## CaLaSn2 (Amm2, #38)
r2SCAN meta-GGA results
density of states at the Fermi level: 0.65 per eV per atom

## AgCuSe3 (C2/c)
r2SCAN meta-GGA results
density of states at the Fermi level: 0.39 per eV per atom

## CrTi2S4 (C2/m, #12)
r2SCAN meta-GGA results
density of states at the Fermi level: 0.31 per eV per atom

## Ca2AgAu (P2_1/m, #11)
r2SCAN meta-GGA results
density of states at the Fermi level: 0.62 per eV per atom